Computed values

## the first transition state in the aqueous oxidation of the Zn-Te bond of Zn(OH)(H2O)2-TeH (a cluster model of ZnTe) by H2O2, 3 further explicit waters, etchant at 1 mol/L, multistep oxidation; at this point: Zn-O forms and H transfer
ωB97M-V/SMD//B3LYP-D4 results
WBI of the Zn–Te bond to the leaving group: 0.42
q_IAO(central Zn): 1.43 e
IAO charge on the leaving Te: -0.59 e
Wiberg bond index of the forming Zn–O bond: 0.05

## the third intermediate in the aqueous oxidation of the Zn-Te bond of Zn(OH)(H2O)2-TeH (a cluster model of ZnTe) by Br2, 3 further explicit waters, etchant at 1 mol/L, multistep oxidation; at this point: with the bond whole and no new group other than water on the metal after the oxidant has split
ωB97M-V/SMD//B3LYP-D4 results
WBI of the Zn–Te bond to the leaving group: 0.28
q_IAO(central Zn): 1.48 e
IAO charge on the leaving Te: 0.37 e